{"compound": "MgLiBN₂", "space_group": "No. 119", "method": "DD-r²SCANH", "smallest vertical gap relative to the band gap E_g, both from DD-r2SCANH [eV]": 0.89}
{"compound": "zinc sulfide", "space_group": "No. 160", "method": "B3LYP", "enthalpy of formation [eV atom⁻¹]": -1.02, "experiment": "ZnS (β, F-43m): formation enthalpy -1.05 eV/atom"}
{"compound": "B2 AlSc", "space_group": "No. 221", "method": "r²SCAN+rVV10", "modulus of elasticity in shear [GPa]": 48, "Young's modulus of elasticity [GPa]": 121}
{"compound": "ZnPd₂", "space_group": "No. 62", "method": "DFT (r2SCAN)", "net spin moment [Bohr magnetons per atom]": 0.00}